Q: What does DFT (r2SCAN) give for orthorhombic intermetallic Ni₂InBi (space group Pmn2₁)?
A: The DOS within ~0.2 eV of EF is 0.555 states/eV per atom.